Computed values

Within HSE06 band edges on the r2SCAN+rVV10 line-up, (0001)-oriented wurtzite Zn₀.₆₇Mg₀.₃₃O between short-circuited zirconium-terminated ZrN(111) electrodes (single-domain film of 8 cation layers, zigzag-chain ordering of the minority cation, NaCl-type ZrN coherently strained to the film) (remark: this method missed its lab check; an interface reacted; carriers spilled into the film in r2SCAN+rVV10, so barriers and fields reflect a pinned band edge, not the interface) is found to have an electron barrier (interface that the polarization points away from) of 0.30 eV, an electron barrier (interface that the polarization points toward) of -0.52 eV, a hole barrier (interface that the polarization points away from) of 3.14 eV and a hole barrier (interface that the polarization points toward) of 3.97 eV.

Within r2SCAN+rVV10, a wurtzite Al₀.₆₇Sc₀.₃₃N(0001) thin-film capacitor with its top and bottom Pt(111) electrodes shorted together (8 cation planes, ordered alloy with zigzag chains of the minority cation, fcc Pt strained to the film, abrupt single-domain model, all outermost cations at the top interface replaced by Hf, polarization pointing away from the top interface) (remark: the same calculation in HSE06 missed its lab check) is found to have an electron barrier (interface that the polarization points away from) of 2.53 eV, an electron barrier (interface that the polarization points toward) of 1.94 eV, a hole barrier (interface that the polarization points away from) of 0.47 eV and a hole barrier (interface that the polarization points toward) of 1.06 eV.

an IrAl(001)/PbZr₀.₅Ti₀.₅O₃(001)/IrAl(001) capacitor (P4mm film, Ir-terminated electrodes) under short-circuit boundary conditions (17 cation planes thick, ending in PbO, ordered alloy, CsCl-type IrAl strained to fit the film, abrupt single-domain model) was studied in LDA on r2SCAN+rVV10 geometries (remark: the same calculation in HSE06 missed its lab check; the electrode is strained by up to 5.7%), where its electron barrier (interface that the polarization points away from) equals 0.97 eV, its electron barrier (interface that the polarization points toward) equals 0.98 eV, its hole barrier (interface that the polarization points away from) equals 1.37 eV and its hole barrier (interface that the polarization points toward) equals 1.35 eV.

Within PBEsol on r2SCAN+rVV10 geometries, a shorted capacitor of polar (Pca21) Hf0.5Zr0.5O2 (001) between Ta-ended TaN(111) electrodes (10 cation planes thick, ordered alloy, rock-salt TaN strained to fit the film, abrupt single-domain model, polarization counted from cubic fluorite) (remark: the same calculation in HSE06 missed its lab check; an electrode reconstructed) is found to have an electron barrier (interface that the polarization points away from) of 0.85 eV, an electron barrier (interface that the polarization points toward) of 1.56 eV, a hole barrier (interface that the polarization points away from) of 3.20 eV and a hole barrier (interface that the polarization points toward) of 2.49 eV.

Within TASK on r2SCAN+rVV10 geometries, a short-circuited Ru(0001)/ZrO₂(111)/Ru(0001) capacitor with a polar Pca2_1 film (6 cation planes thick, hcp Ru strained to fit the film, abrupt single-domain model, polarization counted from cubic fluorite, with 1/2 O added and 1/2 H added for each outermost cation at its top interface, polarized away from the top interface) (remark: the same calculation in HSE06 missed its lab check) is found to have an electron barrier (interface that the polarization points away from) of 2.37 eV, an electron barrier (interface that the polarization points toward) of 2.26 eV, a hole barrier (interface that the polarization points away from) of 2.72 eV and a hole barrier (interface that the polarization points toward) of 2.84 eV.

wurtzite Al₀.₇₅Y₀.₂₅N(0001) sandwiched between short-circuited Hf(0001) electrodes (hcp hafnium contacts strained to fit a film 8 cation layers thick, ordered alloy with the less common cation in zigzag chains, single polarization domain) was studied in HSE06 band edges on the r2SCAN+rVV10 line-up (remark: this method missed its lab check; the electrode is strained by up to 5.0%; an interface reacted), where its electron barrier (interface that the polarization points away from) equals 0.51 eV, its electron barrier (interface that the polarization points toward) equals 1.06 eV, its hole barrier (interface that the polarization points away from) equals 3.53 eV and its hole barrier (interface that the polarization points toward) equals 2.99 eV.

a shorted capacitor of polar (Pca21) Hf0.5Zr0.5O2 (111) between Rh(111) electrodes (6 cation planes thick, ordered alloy, fcc Rh strained to fit the film, abrupt single-domain model, polarization counted from cubic fluorite, with 1/2 O removed and 1/2 F added for each outermost cation at its top interface, polarized away from the top interface) was studied in LDA on r2SCAN+rVV10 geometries (remark: the same calculation in HSE06 missed its lab check), where its electron barrier (interface that the polarization points away from) equals 1.45 eV, its electron barrier (interface that the polarization points toward) equals 1.83 eV, its hole barrier (interface that the polarization points away from) equals 2.49 eV and its hole barrier (interface that the polarization points toward) equals 2.11 eV.

a wurtzite Al₀.₆₇Sc₀.₃₃N(0001) thin-film capacitor with its top and bottom Mo(110) electrodes shorted together (8 cation planes thick, ordered alloy with zigzag chains of the rarer cation, bcc Mo strained to fit the film, abrupt single-domain model, with 1/3 N added for each outermost cation at its top interface, polarized away from the top interface) was studied in PBEsol with a finer k-mesh on r2SCAN+rVV10 geometries (remark: the same calculation in HSE06 missed its lab check; an electrode reconstructed), where its electron barrier (interface that the polarization points away from) equals 0.93 eV, its electron barrier (interface that the polarization points toward) equals 1.16 eV, its hole barrier (interface that the polarization points away from) equals 1.91 eV and its hole barrier (interface that the polarization points toward) equals 1.68 eV.

a CoAl(001)/PbZr₀.₅Ti₀.₅O₃(001)/CoAl(001) capacitor (P4mm film, Co-terminated electrodes) under short-circuit boundary conditions (17 cation planes thick, ending in (Zr,Ti)O2, ordered alloy, CsCl-type CoAl strained to fit the film, abrupt single-domain model) was studied in PBEsol on r2SCAN+rVV10 geometries (remark: the same calculation in HSE06 missed its lab check; sensitive to spin; a band edge is near the Fermi level in r2SCAN+rVV10, so carriers may spill into the film), where its electron barrier (interface that the polarization points away from) equals 1.15 eV, its electron barrier (interface that the polarization points toward) equals 0.01 eV, its hole barrier (interface that the polarization points away from) equals 1.26 eV and its hole barrier (interface that the polarization points toward) equals 2.40 eV.

a shorted capacitor of polar (Pca21) Hf0.5Zr0.5O2 (001) between Mo(110) electrodes (8 cation planes thick, ordered alloy, bcc Mo strained to fit the film, abrupt single-domain model, polarization counted from cubic fluorite, with Ta in place of the metal of the electrode's first plane at its top interface, polarized toward the top interface) was studied in TASK on r2SCAN+rVV10 geometries (remark: the same calculation in HSE06 missed its lab check), where its electron barrier (interface that the polarization points away from) equals 1.87 eV, its electron barrier (interface that the polarization points toward) equals 1.47 eV, its hole barrier (interface that the polarization points away from) equals 3.47 eV and its hole barrier (interface that the polarization points toward) equals 3.87 eV.

Within PBEsol with a finer k-mesh on r2SCAN+rVV10 geometries, (0001)-oriented wurtzite Zn₀.₆₇Mg₀.₃₃O between short-circuited carbon-terminated TaC(111) electrodes (ferroelectric: 8 cation layers, single domain, ordering: zigzag minority-cation chains, electrodes: rock-salt TaC strained to the ferroelectric, interfaces: abrupt) (remark: the same calculation in HSE06 missed its lab check; a band edge is near the Fermi level in r2SCAN+rVV10, so carriers may spill into the film) is found to have an electron barrier (interface that the polarization points away from) of -0.89 eV, an electron barrier (interface that the polarization points toward) of 0.71 eV, a hole barrier (interface that the polarization points away from) of 2.48 eV and a hole barrier (interface that the polarization points toward) of 0.88 eV.

Within LDA on r2SCAN+rVV10 geometries, a shorted capacitor of polar (Pca21) Hf0.5Zr0.5O2 (111) between Pt(111) electrodes (6 cation planes thick, ordered alloy, fcc Pt strained to fit the film, abrupt single-domain model, polarization counted from cubic fluorite, with La in place of all the outermost cations and 1/2 O removed for each outermost cation at its top interface, polarized away from the top interface) (remark: the same calculation in HSE06 missed its lab check) is found to have an electron barrier (interface that the polarization points away from) of 2.95 eV, an electron barrier (interface that the polarization points toward) of 1.99 eV, a hole barrier (interface that the polarization points away from) of 0.92 eV and a hole barrier (interface that the polarization points toward) of 1.89 eV.

Within PBEsol with a finer k-mesh on r2SCAN+rVV10 geometries, a short-circuited metal/insulator/metal stack of monoclinic P21/c ZrO₂(001) with Ta-terminated TaN(111) contacts on both sides (8 cation planes thick, clamped to the polar phase's lattice, twofold axis a along the polar phase's long axis, rock-salt TaN strained to fit the film, abrupt single-domain model) (remark: the same calculation in HSE06 missed its lab check; a band edge may be pinned at the Fermi level) is found to have an electron barrier (mean of both interfaces) of 0.23 eV and a hole barrier (mean of both interfaces) of 3.42 eV.

Within HSE06 band edges on the r2SCAN+rVV10 line-up, a shorted capacitor of wurtzite Al0.67Sc0.33N (0001) on Pt(111) and under Ti(0001) (8 cation planes thick, ordered alloy with zigzag chains of the rarer cation, fcc Pt and hcp Ti strained to fit the film, single domain, polarized toward the top interface) (remark: this method missed its lab check; an electrode reconstructed; an interface reacted) is found to have an electron barrier (interface that the polarization points away from) of 1.84 eV, an electron barrier (interface that the polarization points toward) of 1.22 eV, a hole barrier (interface that the polarization points away from) of 2.05 eV and a hole barrier (interface that the polarization points toward) of 2.67 eV.

a wurtzite Al₀.₆₇Sc₀.₃₃N(0001) thin-film capacitor with its top and bottom Nb(111) electrodes shorted together (abrupt-interface single-domain slab with 8 cation planes, minority cations forming ordered zigzag chains, film lattice imposed in plane on bcc Nb) was studied in TASK on r2SCAN+rVV10 geometries (remark: the same calculation in HSE06 missed its lab check; the electrode is strained by up to 5.3%), where its electron barrier (interface that the polarization points away from) equals 1.40 eV, its electron barrier (interface that the polarization points toward) equals 1.18 eV, its hole barrier (interface that the polarization points away from) equals 2.52 eV and its hole barrier (interface that the polarization points toward) equals 2.74 eV.

a short-circuited Mo(110)/ZrO₂(001)/Mo(110) capacitor with a polar Pca2_1 film (8 cation planes thick, bcc Mo strained to fit the film, abrupt single-domain model, polarization counted from cubic fluorite, with 1/2 N added for each outermost cation at its top interface, polarized away from the top interface) was studied in PBEsol on r2SCAN+rVV10 geometries (remark: the same calculation in HSE06 missed its lab check), where its electron barrier (interface that the polarization points away from) equals 1.27 eV, its electron barrier (interface that the polarization points toward) equals 1.22 eV, its hole barrier (interface that the polarization points away from) equals 2.58 eV and its hole barrier (interface that the polarization points toward) equals 2.63 eV.

Within PBEsol on r2SCAN+rVV10 geometries, a shorted capacitor of wurtzite Ga0.67Sc0.33N (0001) between Ir(111) electrodes (8 cation planes thick, ordered alloy with zigzag chains of the rarer cation, fcc Ir strained to fit the film, abrupt single-domain model) (remark: the same calculation in HSE06 missed its lab check) is found to have an electron barrier (interface that the polarization points away from) of 1.49 eV, an electron barrier (interface that the polarization points toward) of 1.96 eV, a hole barrier (interface that the polarization points away from) of 1.57 eV and a hole barrier (interface that the polarization points toward) of 1.10 eV.

an MFM capacitor at 0 V (ferroelectric: tetragonal P4mm PbTiO₃ (001), both electrodes: Rh (001)) (16 cation planes thick, ending in TiO₂ below and PbO above, fcc Rh strained to fit the film, abrupt single-domain model, polarized toward the top interface) was studied in spin-polarized r2SCAN+rVV10 on geometries relaxed without spin (remark: the same calculation in HSE06 missed its lab check), where its electron barrier (interface that the polarization points away from) equals 0.91 eV, its electron barrier (interface that the polarization points toward) equals 0.90 eV, its hole barrier (interface that the polarization points away from) equals 1.13 eV and its hole barrier (interface that the polarization points toward) equals 1.14 eV.

a ferroelectric Pca2_1 Hf₀.₅Zr₀.₅O₂(001) film sandwiched between O-terminated IrO₂(100) electrodes under short-circuit conditions (8 cation planes thick, ordered alloy, rutile IrO2 strained to fit the film, abrupt single-domain model, polarization counted from cubic fluorite, with 1/2 O removed and 1/2 F added for each outermost cation at its top interface, polarized toward the top interface) was studied in RPBE on r2SCAN+rVV10 geometries (remark: the same calculation in HSE06 missed its lab check; an electrode reconstructed; the film became distorted at an interface), where its electron barrier (interface that the polarization points away from) equals 3.27 eV, its electron barrier (interface that the polarization points toward) equals 1.65 eV, its hole barrier (interface that the polarization points away from) equals 0.88 eV and its hole barrier (interface that the polarization points toward) equals 2.50 eV.

Within HSE06 band edges on the r2SCAN+rVV10 line-up, an MFM capacitor at 0 V (ferroelectric: tetragonal P4mm BaTiO₃ (001), both electrodes: Pt (001)) (monodomain ferroelectric of 17 cation planes with BaO terminations, biaxially strained by -3%, fcc platinum epitaxially strained to it, atomically sharp interfaces) (remark: this method missed its lab check) is found to have an electron barrier (interface that the polarization points away from) of 0.92 eV, an electron barrier (interface that the polarization points toward) of 1.22 eV, a hole barrier (interface that the polarization points away from) of 2.53 eV and a hole barrier (interface that the polarization points toward) of 2.23 eV.

a ferroelectric Pca2_1 Hf₀.₅Zr₀.₅O₂(001) film sandwiched between N-terminated TiN(111) electrodes under short-circuit conditions (film of 8 cation layers, ordered alloy, rock-salt TiN strained to the film lattice, abrupt monodomain model, polarization zero in cubic fluorite, O deficit of 1/2 per outermost cation at the top interface, polarization pointing toward the top interface) was studied in TASK on r2SCAN+rVV10 geometries (remark: the same calculation in HSE06 missed its lab check; an electrode reconstructed), where its electron barrier (interface that the polarization points away from) equals 2.91 eV, its electron barrier (interface that the polarization points toward) equals 3.09 eV, its hole barrier (interface that the polarization points away from) equals 2.46 eV and its hole barrier (interface that the polarization points toward) equals 2.28 eV.

FE Hf₀.₅Zr₀.₅O₂ (orthorhombic, Pca21, (001) orientation) contacted on both sides by ZrN(001) electrodes shorted together (8-cation-layer ordered-alloy film, NaCl-type ZrN coherently strained to it, single domain, atomically abrupt interfaces, cubic fluorite as the polarization reference) was studied in PBEsol with a finer k-mesh on r2SCAN+rVV10 geometries (remark: the same calculation in HSE06 missed its lab check), where its electron barrier (interface that the polarization points away from) equals 1.02 eV, its electron barrier (interface that the polarization points toward) equals 1.00 eV, its hole barrier (interface that the polarization points away from) equals 3.03 eV and its hole barrier (interface that the polarization points toward) equals 3.04 eV.

Within spin-polarized r2SCAN+rVV10 on geometries relaxed without spin, a shorted capacitor of polar (Pca21) Hf0.5Zr0.5O2 (001) on Ti-ended TiN(111) and under Ir(111) (8 cation planes thick, ordered alloy, rock-salt TiN and fcc Ir strained to fit the film, abrupt single-domain model, polarization counted from cubic fluorite, polarized toward the top interface) (remark: the same calculation in HSE06 missed its lab check; the top electrode is strained by up to 6.9%) is found to have an electron barrier (interface that the polarization points away from) of 1.17 eV, an electron barrier (interface that the polarization points toward) of 2.94 eV, a hole barrier (interface that the polarization points away from) of 3.49 eV and a hole barrier (interface that the polarization points toward) of 1.72 eV.

a shorted capacitor of polar (Pca21) Hf0.5Zr0.5O2 (001) between W(110) electrodes (8 cation planes thick, ordered alloy, bcc W strained to fit the film, abrupt single-domain model, polarization counted from cubic fluorite, with Ru in place of the metal of the electrode's first plane at its top interface, polarized toward the top interface) was studied in HSE06 band edges on the r2SCAN+rVV10 line-up (remark: this method missed its lab check; an electrode reconstructed), where its electron barrier (interface that the polarization points away from) equals 2.04 eV, its electron barrier (interface that the polarization points toward) equals 2.90 eV, its hole barrier (interface that the polarization points away from) equals 3.75 eV and its hole barrier (interface that the polarization points toward) equals 2.89 eV.

a short-circuited W(110)/HfO₂(001)/W(110) capacitor with a polar Pca2_1 film (8 cation planes thick, bcc W strained to fit the film, abrupt single-domain model, polarization counted from cubic fluorite, with 1/2 O removed for each outermost cation at its top interface, polarized away from the top interface) was studied in LDA on r2SCAN+rVV10 geometries (remark: the same calculation in HSE06 missed its lab check), where its electron barrier (interface that the polarization points away from) equals 1.49 eV, its electron barrier (interface that the polarization points toward) equals 2.00 eV, its hole barrier (interface that the polarization points away from) equals 2.83 eV and its hole barrier (interface that the polarization points toward) equals 2.33 eV.

Within r2SCAN+rVV10, a shorted capacitor of polar (Pca21) HfO2 (111) between Ru(0001) electrodes (6 cation planes thick, hcp Ru strained to fit the film, abrupt single-domain model, polarization counted from cubic fluorite, with 1 O removed for each outermost cation at its top interface, polarized away from the top interface) (remark: the same calculation in HSE06 missed its lab check) is found to have an electron barrier (interface that the polarization points away from) of 1.87 eV, an electron barrier (interface that the polarization points toward) of 2.31 eV, a hole barrier (interface that the polarization points away from) of 3.09 eV and a hole barrier (interface that the polarization points toward) of 2.65 eV.

Within RPBE on r2SCAN+rVV10 geometries, a shorted capacitor of wurtzite AlN (0001) between Pt(111) electrodes (8 cation planes thick, fcc Pt strained to fit the film, abrupt single-domain model, with 1/3 N removed for each outermost cation at its top interface, polarized toward the top interface) (remark: the same calculation in HSE06 missed its lab check; an electrode reconstructed) is found to have an electron barrier (interface that the polarization points away from) of 2.98 eV, an electron barrier (interface that the polarization points toward) of 1.15 eV, a hole barrier (interface that the polarization points away from) of 1.30 eV and a hole barrier (interface that the polarization points toward) of 3.13 eV.

Within PBEsol on r2SCAN+rVV10 geometries, a shorted capacitor of polar (Pca21) Hf0.5Zr0.5O2 (001) on Ti-ended TiN(111) and under RuAl(110) (8 cation planes thick, ordered alloy, rock-salt TiN and CsCl-type RuAl strained to fit the film, abrupt single-domain model, polarization counted from cubic fluorite, polarized toward the top interface) (remark: the same calculation in HSE06 missed its lab check) is found to have an electron barrier (interface that the polarization points away from) of 0.83 eV, an electron barrier (interface that the polarization points toward) of 1.60 eV, a hole barrier (interface that the polarization points away from) of 3.24 eV and a hole barrier (interface that the polarization points toward) of 2.47 eV.

a shorted capacitor of polar (Pca21) Hf0.5Zr0.5O2 (001) on Ti-ended TiN(111) and under Mo(110) (8 cation planes thick, ordered alloy, rock-salt TiN and bcc Mo strained to fit the film, abrupt single-domain model, polarization counted from cubic fluorite, polarized toward the top interface) was studied in r2SCAN+rVV10 (remark: the same calculation in HSE06 missed its lab check), where its electron barrier (interface that the polarization points away from) equals 1.02 eV, its electron barrier (interface that the polarization points toward) equals 1.62 eV, its hole barrier (interface that the polarization points away from) equals 3.60 eV and its hole barrier (interface that the polarization points toward) equals 2.99 eV.

Within RPBE on r2SCAN+rVV10 geometries, a ferroelectric Pca2_1 Hf₀.₅Zr₀.₅O₂(001) film sandwiched between O-terminated RuO₂(100) electrodes under short-circuit conditions (8 cation planes thick, ordered alloy, rutile RuO2 strained to fit the film, abrupt single-domain model, polarization counted from cubic fluorite, with 1 O removed for each outermost cation at its top interface, polarized toward the top interface) (remark: the same calculation in HSE06 missed its lab check; an electrode reconstructed) is found to have an electron barrier (interface that the polarization points away from) of 3.18 eV, an electron barrier (interface that the polarization points toward) of 2.15 eV, a hole barrier (interface that the polarization points away from) of 0.99 eV and a hole barrier (interface that the polarization points toward) of 2.02 eV.

a ferroelectric Pca2_1 ZrO₂(001) film sandwiched between Ti-terminated TiN(111) electrodes under short-circuit conditions (abrupt monodomain MFM stack, ferroelectric of 10 cation layers, rs-TiN strained to its lattice, P with respect to cubic fluorite) was studied in spin-polarized r2SCAN+rVV10 on geometries relaxed without spin (remark: the same calculation in HSE06 missed its lab check; a band edge is near the Fermi level in r2SCAN+rVV10, so carriers may spill into the film; electrons in the film probably pin an interface's barrier), where its electron barrier (interface that the polarization points away from) equals 0.87 eV, its electron barrier (interface that the polarization points toward) equals 0.21 eV, its hole barrier (interface that the polarization points away from) equals 3.57 eV and its hole barrier (interface that the polarization points toward) equals 4.22 eV.

Within PBEsol with a finer k-mesh on r2SCAN+rVV10 geometries, a shorted MIM capacitor with a monoclinic (P21/c) HfO₂(001) dielectric and Rh(110) electrodes (d = 8 cation planes, strain-clamped to the polar phase, the 2-fold a axis along the polar phase's long axis, fcc Rh coherently strained to it, sharp single-domain model) (remark: the same calculation in HSE06 missed its lab check) is found to have an electron barrier (mean of both interfaces) of 1.45 eV and a hole barrier (mean of both interfaces) of 2.60 eV.